Calculated properties

GeH(GeH3)(OH)-GeH3 germanium cluster model with its Ge-Ge bond oxidized by H2O2 and HCl in aqueous solution, 3 further explicit waters, etchant at 1 mol/L, its parts already together, multistep oxidation; PBE0-D3(BJ)/SMD//B3LYP-D4 (remark: this method missed its lab check; no saddle was found, so a constrained structure stands in for it); Gibbs energy of the first transition state relative to the separated reactants (Ge-O forms, 25 °C): 20.7 kJ/mol
combined attack of HF and H3O⁺ on a GeH(SiH3)2-OH cluster representing SiGe with Ge–O bond rupture in aqueous medium, 3 further explicit waters, etchant at 1 mol/L, its parts already together, associative path; ωB97M-V/C-PCM//B3LYP-D4 (remark: this method missed its lab check); Gibbs energy of the first transition state relative to the separated reactants (Ge-F forms and H transfer, 25 °C): 10.2 kJ/mol; Gibbs energy of the intermediate relative to the separated reactants (adduct, 25 °C): 2.5 kJ/mol; Gibbs energy of the product complex relative to the separated reactants (25 °C): 4.0 kJ/mol